Computed values

formula; symmetry; system; functional; remark; result
NbVO5; No. 11; (010)-oriented surface, 5.5 Å thick; DFT-HSE06; -; calculated band gap 3.88 eV
RbLaSe2; No. 166; (11-20)-oriented surface, 17.6 Å thick; r²SCAN+D3(BJ); -; electron affinity 2.11 eV
CoPt5Ni4; No. 123; (110)-oriented surface, 7.6 Å thick; DFT-r2SCAN; doubtful; surface energy 2.25 J/m²
Mg2PtSn; No. 123; (110)-oriented surface, 6.6 Å thick; vdW-DF2; -; surface energy 0.64 J/m²
SrZn2F6; No. 12; (010)-oriented surface, 6.0 Å thick; HISS; doubtful: it includes the strain energy of another functional's geometry; surface energy 0.48 J/m²
CdHgSeTe; Pmc21; (110) surface, 7.7 Å film; DFT (LDA); -; ionization potential 5.47 eV
HfSn2SiO8; No. 71; -; DFT-r2SCAN; -; hole mass (harmonic mean over directions) 1.646 m_e
UVMoO6; No. 8; -; DFT-HSE06; -; net moment 0.56 μB per atom